{"compound": "amorphous multicomponent oxide with In, Ga and Zn cations in a mole ratio of 1:4:1", "system": "102 O atoms, quenched sample no. 3, free of defects", "method": "r²SCAN", "remark": "such values missed their lab check; a learned potential made the glass", "average magnitude of the ¹⁷O quadrupole coupling constant C_Q over all O atoms [MHz]": 4.68, "mean absolute ¹⁷O quadrupolar coupling constant C_Q over the 83 sites coordinated by 3 metal atoms [MHz]": 5.04, "mean absolute ¹⁷O quadrupolar coupling constant C_Q over the 19 sites coordinated by 4 metal atoms [MHz]": 3.09}
{"compound": "Ge", "space_group": "Fd3̄m", "system": "Te substituting for Ge at the Lomer dislocation, Burgers vector 1/2⟨110⟩, line along ⟨110⟩, glide plane (001), core structure: 5/7 ring, one defect per 16.1 Å of line", "method": "dielectric-dependent r2SCAN hybrid on r2SCAN geometries", "remark": "the same calculation in r2SCAN missed its lab check in Si; an electronic state is unsure; the crystal between the cell's cores is strongly sheared", "binding energy to the dislocation, positive if they attract, Fermi level 12% of the way up the gap, charge +1 at the core and +2 in the bulk [eV]": 0.75}